Calculated properties

## Cd3Be2S5 (space group Imm2)
PET-OMat-S (machine-learned potential) results
formation energy: -0.75 eV per atom

## La2FeRhGe4 (space group Amm2), (010) plane strained biaxially by +0.75%
MACE-MPA-0 (machine-learned potential) results
cell volume per atom: 20.7 Å³/atom

## Co5Al4Ge (space group P4/mmm)
PBEsol results
polycrystalline shear wave velocity: 3.734 km/s
θ_D from elastic constants: 551.3 K

## Nb3W6Ta2Mo (space group Immm), at 3 GPa
PBEsol results
density of states within about 0.4 eV of the Fermi energy: 0.556 states/eV per atom

## MgNb5O12 (space group C2)
HSE06 results
density of states within about 0.4 eV of the Fermi energy: 0.176 states/eV per atom

## GaAl4N2P3 (space group I-4m2)
LAK results
remark: doubtful: it includes the strain energy of another functional's geometry
formation energy: -0.75 eV per atom

## Y2Ni3ZnGe4 (space group P-4m2), at 4 GPa
HSE06 results
density of states within about 0.2 eV of the Fermi energy: 0.260 states/eV per atom

## CdSrPBr (space group R3m)
SCAN results
calculated direct band gap: 1.636 eV

## Pb3Te2Br2 (space group C2/m), (001) plane strained biaxially by -0.75%
HSE06 results
calculated electronic band gap: 1.64 eV

## PbC2O4 (space group C2/c)
HSE06 results
calculated electronic band gap: 4.24 eV

## HfZrTi2N4 (space group R3m), at 3 GPa
r²SCAN results
length of lattice vector a: 3.106 angstrom
length of lattice vector c: 30.37 angstrom
ρ: 8.273 g/cm3
mean NN distance: 2.177 angstrom
minimum first-shell distance around Ti: 2.139 angstrom
maximum first-shell bond length around titanium: 2.181 angstrom

## MgCoNi2B (space group P4/mmm)
PET-OMat-S (machine-learned potential) results
shear modulus (VRH average): 83.07 GPa
Young's modulus (Voigt–Reuss–Hill average): 212.8 GPa
elastic modulus C11: 344.7 GPa
elastic modulus C12: 65.17 GPa
elastic modulus C13: 68.38 GPa
elastic modulus C33: 364.0 GPa